formula & symmetry & theory & remark & E_form [eV atom⁻¹] \\
\hline
VMo2SiN2 & P4mm, #99 & LAK & doubtful: it includes the strain energy of another functional's geometry & -0.20 \\
La2Y3LuO9 & P3m1, #156 & optPBE-vdW & doubtful: it includes the strain energy of another functional's geometry & -3.72 \\
MgZn3S2Se2 & Cmm2 & r²SCAN & - & -1.07 \\
Ir4Pt5 & I4/mmm, #139 & GGA-PBEsol & - & 0.08 \\
AlSnO3 & P-31m, #162 & GGA-PBEsol & - & -2.27 \\
GeZnO2 & P4mm & rev-vdW-DF2 & - & -1.16 \\
Ti5Si & Cmmm, #65 & SOGGA11 & - & -0.24 \\
Ba3CaAg4Se2Te2F4 & I4mm & SevenNet-l3i5 (machine-learned potential) & - & -2.00 \\
Na2ZnMnCl6 & R3, #146 & GGA-PBEsol & - & -1.36 \\
α-Ti3Au & - & GGA-PBEsol & - & -0.27 \\
C16H11BrO & P1, #1 & LDA & doubtful: it includes the strain energy of another functional's geometry & -0.06 \\
NiGe & P213, #198 & HSE06 & doubtful: it includes the strain energy of another functional's geometry & -0.19 \\
TiTaRu2Ga4 & P4mm & r2SCAN-L & - & -0.24 \\
TiMnSe4 & P2/m, #10 & HSE06 & doubtful: it includes the strain energy of another functional's geometry & -0.85 \\
Mg2TaSe3 & P-3m1, #164 & GGA-PBEsol & - & -0.76 \\
Pb2CdSnS4 & I4/mmm & r²SCAN & - & -0.59 \\
Hf5AlC2 & P-6m2 & PET-OMAD-S (machine-learned potential) & - & -0.62 \\
Ba2CoCuN & P4/mmm & HSE06 & - & -0.09 \\
ordered Rb0.8Na0.2H & R-3m, #166 & r²SCAN & - & -0.23 \\
Ba3GaO & Pm-3m, #221 & WC & - & -1.35 \\
TaVIr10 & Imm2, #44 & r²SCAN & - & -0.34 \\
half-Heusler TbPtBi & - & r²SCAN & - & -1.19 \\
LiGaS2 & I-42d, #122 & PET-MAD-S 1.6+D3(BJ) (machine-learned potential) & - & -1.28 \\
KAgPtF6 & P312, #149 & GGA-PBEsol & - & -1.68 \\
BiSbSeTe2 & R3m, #160 & optB88-vdW & doubtful: it includes the strain energy of another functional's geometry & -0.23 \\
Hf4Ir3Au & Pm, #6 & r²SCAN & - & -0.91 \\
TaMoW2 & Fm-3m & RPA@r2SCAN & - & -0.08 \\
ZnN3 & P21/c, #14 & vdW-DF-cx & - & 0.28 \\
KZnBi & P4/nmm, #129 & r²SCAN & - & -0.35 \\
Ca2ScBiO6 & R-3, #148 & WC & doubtful: it includes the strain energy of another functional's geometry & -2.50 \\
ScPt5 & P6/mmm & PET-OMat-S (machine-learned potential) & - & -0.50 \\
Bi4As2Se3 & P-3m1, #164 & r2SCAN+D3(BJ) & - & -0.23 \\